First-principles data

We ran r2SCAN+rVV10 on the reaction O-H* + MoCl5 → O-MoCl4* + HCl at a full inhibitor layer of acetic acid (bound by AcOH + OH* → C2H3O2* + H2O; 3.4 per nm²), less one molecule per cell, on a-SiO₂ (4.1 OH/nm²) (1.45 nm² cell) (remark: one patch of a glass that a learned potential made; the slab has a lower form) and found that its partial charge of the reacting O atom at the transition state from Bader analysis is -1.41 e, its partial charge of the reacting H atom at the transition state from Bader analysis is 0.49 e, its partial charge of the reacting Mo atom at the transition state from Bader analysis is 2.19 e and its partial charge of the reacting Cl atom at the transition state from Bader analysis is -0.48 e. We ran RPBE//rev-vdW-DF2 on the reaction Ru(Me-amd)2(CO)2(g) → Ru(s) + 2 C2H4(g) + 4 HCN(g) + 2 CO(g) + 3 H2(g) (Me-amd: N,N'-dimethylacetamidinate) (remark: this method missed its lab check, putting depositions too far uphill) and found that its ΔE_elec of reaction is 7.85 eV, its Gibbs free energy of reaction at 200 °C and 1 bar partial pressure of each gas is -0.25 eV, its Gibbs free energy of reaction at 300 °C and 1 bar partial pressure of each gas is -1.68 eV and its Gibbs free energy of reaction at 400 °C and 1 bar partial pressure of each gas is -3.11 eV. When the gas-phase dissociative electron attachment e⁻ + SbEt → Sb⁻ + C2H5 is calculated with ωB97M-V//ωB97X-D3(BJ) (remark: not checked against measurements), the thermodynamic threshold energy at 0 K is 0.87 eV. We ran r2SCAN on a substitutional C impurity in diamond-cubic Ge (Fd3̄m) (at the measured lattice, charge 0, Td symmetry, atom: the defect's C, with 4 Ge as neighbours) and found that its largest wavenumber from the one-atom partial Hessian (rest of the lattice frozen) is 494 1/cm, its Einstein-oscillator wavenumber ν̃_E for one atom vibrating along its second-stiffest axis in an otherwise rigid lattice is 494 1/cm and its lowest principal Einstein frequency of the atom with the rest of the lattice held fixed is 494 1/cm. We ran LAK on r2SCAN geometries on an O atom (bonded to 2 In and 1 Ga at 1.88 to 2.10 Å) in amorphous In-Ga-Zn-O (In:Ga:Zn = 1:1:2) (defect-free, quenched sample 6) (remark: such values missed their lab check; a learned potential made the glass) and found that its ¹⁷O quadrupolar coupling constant C_Q is 4.74 MHz. We ran HSE06-D3(BJ)//r2SCAN+rVV10 on the reaction O-H* + APTES → O-Si(OEt)2(C3H8N)* + EtOH (APTES = (3-aminopropyl)triethoxysilane) on a-Al₂O₃ (7.2 OH/nm²) (1.11 nm² cell) (remark: r2SCAN+rVV10 missed its lab check on barriers; crowded by its periodic images; one patch of a glass that a learned potential made; the slab has a lower form) and found that its activation barrier from the adsorbed state is 1.30 eV and its ETS − E(separated reactants) is -1.05 eV. When vacancy-mediated W diffusion in Al1 C1 Ta2 (P6₃/mmc) (on Al's site, paired with a vacancy of Al) is calculated with r2SCAN (remark: not checked against measurements), the solute–vacancy binding energy (positive = attractive) is -0.01 eV. We ran r2SCAN-D4//ωB97X-D3(BJ) on the gas-phase dissociative ionization e⁻ + HNEtMe → CH2NHMe + CH3⁺ + 2 e⁻ (parent molecule: ethylmethylamine) and found that its thermodynamic threshold energy at 0 K is 13.25 eV. When surface-bound Ti(CH₃CH(CH₃)O)(NH₂) on TiN(100) with mixed nitrogen–titanium termination is calculated with rev-vdW-DF2 (remark: this method missed its lab check), the formation energy relative to Ti(s), CH₄(g), H₂O(g), NH₃(g) and H₂(g) is -0.56 eV. When Sr-site-substituted SrTiO₃ in the perovskite structure (1 Mg per 8 f.u.) (stress-free, space group Amm2) is calculated with DD-PBE0 on r2SCAN+rVV10 geometries (remark: not checked against measurements), the theoretical bandgap is 3.77 eV. When the gas-phase dissociative electron attachment e⁻ + SnMe(NH2) → Sn(NH2) + CH3⁻ is calculated with PBE0-D3(BJ)//ωB97X-D3(BJ) (remark: not checked against measurements), the thermodynamic threshold energy at 0 K is 2.48 eV. We ran rev-vdW-DF2 on CHCH(C)O* on Mo(111) and found that its q_ads (Bader) is -2.29 e, its ΔΦ_ads at an area of 1.2 nm² per adsorbate is -0.08 eV and its highest harmonic vibrational frequency of the adsorbate is 2939 1/cm. We ran transition-state theory on RPBE//r2SCAN+rVV10 on the reaction Mg (adatom) + Ga (top layer) → Mg (top layer) + Ga (adatom) (an adatom's exchange into the top layer) on bare GaSb(110) (1.58 nm² cell) (remark: not checked against measurements) and found that its log k (base 10, s⁻¹), 400 °C is 8.4, its log k (base 10, s⁻¹), 550 °C is 9.2 and its log k (base 10, s⁻¹), 700 °C is 9.8. We ran HSE06 on a N interstitial in alpha-GaN (net spin 1 μB at charge +2 and 2 μB at charge +1) and found that its transition level ε(1+/2+) measured from the VBM is 0.34 eV and its transition level ε(1+/2+) measured down from the CBM is 2.87 eV. We ran HSE06 on a H–H defect pair (Hᵢ–Hᵢ) in 4H-SiC (4H polytype, charge -1, spin 1/2, about C1 symmetry, nucleus: Si with 4 C at 1.89 to 1.90 Å and 1 H at 1.95 Å, 1.95 Å from the atom with the most spin) (remark: this charge is never the stable one) and found that its Voronoi spin population of the atom is 0.015 electrons, its site-projected net spin of s character (PAW sphere) is 0.003 electrons, its site-projected net spin of p character (PAW sphere) is -0.004 electrons and its d-orbital spin population in the atom's PAW sphere is 0.013 electrons. When a Li–Al defect pair (Li(Zn)–Al(Ga)) in Ga1 In1 O4 Zn1 (P2/m) (Ga and Zn ordered in rows, charge -1, atom: Li with 5 O at 1.95 to 2.47 Å, part of the defect) is calculated with r2SCAN, the ground-state Bader charge of Li is 0.86 e. When monoclinic (P21/c) Hf0.5Zr0.5O2 with Si on 6.25% of the cation sites (clamped to the polar phase's (111) plane at -1% biaxial strain, in its own lowest orientation, one quasi-random Hf15Zr15Si2O64 cell) is calculated with LDA (remark: not checked against measurements; the monoclinic phase is strongly distorted), the film energy relative to the polar orthorhombic phase (Pca2_1) film is 8.0 meV per formula unit. We ran CCSD(T)//ωB97X-D3(BJ) on gaseous SeMe(SMe) (name: (methanethiolato)(methyl)selenium) (remark: not checked against measurements) and found that its IE_v is 8.67 eV, its AIE is 7.93 eV, its adiabatic electron affinity (AEA) is 0.37 eV and its vertical photodetachment energy of the anion is 1.54 eV. When gaseous Ta(NtBu)Br2 (name: dibromo(tert-butylimido)tantalum) is calculated with PBE0-D3(BJ)//ωB97X-D3(BJ) (remark: not checked against measurements; a ground state's spin is unsure), the adiabatic electron affinity (AEA) is 1.41 eV and the vertical photodetachment energy of the anion is 1.48 eV. When the gas-phase dissociative electron attachment e⁻ + CF3CF=CHF → CF3CCHF⁻ + F (parent molecule: (Z)-1,2,3,3,3-pentafluoropropene) is calculated with PBE0-D3(BJ)//ωB97X-D3(BJ) (remark: not checked against measurements), the thermodynamic threshold energy at 0 K is 2.62 eV. When Sr-doped m-ZrO₂ (P21/c), 3.12 cat% Sr, with 1.56% compensating O vacancies (clamped to the polar phase's (111) plane at +1% biaxial strain, in its own lowest orientation, one quasi-random Zr31SrO63 cell) is calculated with LDA (remark: not checked against measurements), the direction-averaged clamped-strain static permittivity is 20.8, the out-of-plane static permittivity at fixed strain, long axis about 55° and twofold axis about 55° from the film normal, with the normal inside the obtuse monoclinic angle is 22.0, the direction-averaged optical permittivity is 5.43, the smallest principal static relative permittivity, strain-clamped is 18.9, the intermediate principal value of the clamped static dielectric tensor is 21.0 and the largest eigenvalue of the static dielectric tensor at fixed strain is 22.6. When the gas-phase dissociation AlEt → Al + C2H5 is calculated with B2GP-PLYP-D3(BJ)//ωB97X-D3(BJ) (remark: not checked against measurements), the ΔE_diss(0 K) is 2.70 eV. When a H–Ti defect pair (Hᵢ–Ti(Hf)) in monoclinic HfO₂ (P2₁/c) (charge 0, spin 1/2, about C1 symmetry, nucleus: O with 1 H at 1.80 Å, 2 Hf at 2.05 to 2.11 Å and 1 Ti at 2.09 Å, 2.09 Å from the atom with the most spin) is calculated with HSE06, the smallest-magnitude principal value of the ¹⁷O hyperfine tensor is -0.34 MHz, the intermediate-magnitude principal value of the ¹⁷O hyperfine tensor is 4.67 MHz, the ¹⁷O HFC principal value Aii (greatest in magnitude) is 5.66 MHz and the core spin-polarisation contribution to A_iso(¹⁷O) is 0.05 MHz. When ZrNiAl (P-62m) (r2SCAN structure) is calculated with r2SCAN, the Fermi velocity averaged over the Fermi surface is 4.00 ×10⁵ m/s. We ran ωB97M-V//ωB97X-D3(BJ) on the gas-phase dissociation MoO2Cl2(OH2)⁻ (in loosely held pieces) → MoO2Cl(OH2)⁻ (as loosely held pieces) + Cl (remark: not checked against measurements; a ground state's spin is unsure) and found that its ΔE_diss(0 K) is 4.25 eV. When adsorbed Ir cluster of size n = 5 on Pt(111) (lowest heaped or upright form) is calculated with r2SCAN+rVV10 (remark: the program warned about an electronic state), the minimum Ir–Ir distance within the cluster is 2.46 Å, the minimum distance to surface Pt atoms is 2.55 Å, the Q_Bader of the cluster is 0.50 e, the Hirshfeld-partitioned net spin moment on the supported cluster is 1.3 μB and the cluster–substrate binding energy excluding the relaxation of the detached cluster (positive = bound) is 12.34 eV. When a near-interface Ge dangling bond backed by three Ge, GeO₂ on Ge(001) (1.5 Å into the Ge from interface 2, total charge +1, reaction: Ge-H + H on an anion → bare Ge + H2) is calculated with r2SCAN (remark: one path at one site in one model; not checked against measurements), the transition state (TS) energy with the noninteracting neutral dangling bond, H₂ gas molecule and Ge valence-band-edge hole as the reference is 0.81 eV and the EFS relative to isolated DB⁰ + H₂(g) + h⁺ at the Ge VBM is 0.70 eV. We ran PBEsol on rescaled r2SCAN geometries on a free-standing 0.78 nm thick (001) film of MoSi2 (I4/mmm) (6 atomic layers, both faces Si-terminated and cut 1.29 Å above the next Mo layer, with 9.7 F atoms/nm² adsorbed in an ordered layer on the top face, 300 K, current along [110]) (remark: not checked against measurements) and found that its ballistic-limit G/W (chemical potential shift Δμ = -0.2 eV) is 4.79 G₀/nm, its ballistic-limit G/W (chemical potential shift Δμ = -0.1 eV) is 4.83 G₀/nm, its ballistic-limit G/W (chemical potential shift Δμ = +0.1 eV) is 7.52 G₀/nm and its ballistic-limit G/W (chemical potential shift Δμ = +0.2 eV) is 5.59 G₀/nm. We ran B2GP-PLYP-D3(BJ)//ωB97X-D3(BJ) on Cl atom loss from gaseous InClI to form InI (remark: not checked against measurements) and found that its ΔE_diss(0 K) is 1.92 eV. When the etch step NF3(g) → F (on 1 Ti) + NF2 (on 1 Ti) (NF3 breaking its N-F bond) on clean TiC(100) (1.21 nm² cell) is calculated with transition-state theory on r2SCAN+rVV10 (remark: not checked against measurements; a structure isn't fully relaxed; the path was followed in a higher electronic state), the base-10 logarithm of the forward rate per unoccupied site in s⁻¹, from the gas at 1 Torr, 250 °C is 4.2, the base-10 logarithm of the forward rate per unoccupied site in s⁻¹, from the gas at 1 Torr, 600 °C is 3.9, the common logarithm of the elementary-step rate constant in s⁻¹ at 25 °C, referenced to the adsorbed state is 9.9, the common logarithm of the elementary-step rate constant in s⁻¹ at 250 °C, referenced to the adsorbed state is 11.5 and the common logarithm of the elementary-step rate constant in s⁻¹ at 600 °C, referenced to the adsorbed state is 12.3. When an H atom (neighbours In at 1.80 Å (which has 4 O), In at 2.25 Å (5 O); nearest O at 2.59 and 2.62 Å) at an O vacancy holding two H (charge +2; as one H on metal and a hydroxyl; the missing O was bonded to 4 In; nearest metals In at 2.0 Å, In at 2.3 Å, In at 2.4 Å, In at 3.0 Å and In at 3.7 Å) in glassy In₂O₃ is calculated with HSE06 on r2SCAN geometries (remark: such values missed their lab check, which had only other elements; a learned potential made the glass), the electric quadrupole coupling constant C_Q of the ²H nucleus is 0.043 MHz and the ηQ is 0.28. When a Ga atom (bonded to 4 O at 1.81 to 1.93 Å) in amorphous Ga-Zn oxide (Ga:Zn = 2:1) (defect-free, quenched sample 2) is calculated with HSE06 on r2SCAN geometries (remark: such values missed their lab check; a learned potential made the glass), the ⁷¹Ga QCC (C_Q) is 23.0 MHz.